First-principles data

ReAcRb$_{2}$N$_{4}$ (space group No. 31)
functional: r2SCAN
theoretical smallest same-k valence-to-conduction gap with SOC: 2.35 eV

Rb2PoI6 (space group I4/m)
functional: r2SCAN+rVV10
theoretical smallest same-k valence-to-conduction gap with SOC: 1.29 eV

IrAsSe (space group No. 198)
functional: r2SCAN
theoretical smallest same-k valence-to-conduction gap with SOC: 2.02 eV

USr$_{3}$Rb$_{4}$O$_{8}$ (space group No. 166)
functional: r2SCAN
theoretical smallest same-k valence-to-conduction gap with SOC: 1.10 eV

C4H6HgN8S2 (space group P21/c)
functional: r2SCAN+rVV10
theoretical smallest same-k valence-to-conduction gap with SOC: 2.94 eV

W$_{2}$SrBaO$_{8}$ (space group No. 119)
functional: r2SCAN
theoretical smallest same-k valence-to-conduction gap with SOC: 5.05 eV

W$_{2}$NCl$_{9}$ (space group No. 14)
functional: r2SCAN+rVV10
theoretical smallest same-k valence-to-conduction gap with SOC: 1.77 eV

SbSeBr (space group No. 62)
functional: r2SCAN+rVV10
theoretical smallest same-k valence-to-conduction gap with SOC: 1.60 eV